Computed values

| compound | space group | case | theory | ΔE_sub [eV] |
|---|---|---|---|---|
| D011 NiAl3 | - | Mn_Ni defect, 1 of 8 replaced | PBEsol | 1.09 |
| In2Al2PSb3 | P1 | Sn_Sb defect (site 2 of 3), 1 of 12 replaced | PET-OMat-S (machine-learned potential) | 0.83 |